Mo-doped Σ3 (112)[1-10] symmetric tilt grain boundary of fcc Ir (solute coverage of one atom per 0.72 nm²) was studied in DFT-r2SCAN (remark: this method missed its lab check), where its segregation energy at the most stable site, relative to a substitutional site in bulk Ir (negative = favorable segregation) equals 0.10 eV.